fluorite CdF2 (space group Fm-3m)
functional: r2SCAN
enthalpy of formation: -2.5 eV atom⁻¹
expt.: formation enthalpy = -700.4 kJ/mol (298 K, fluorine bomb calorimetry)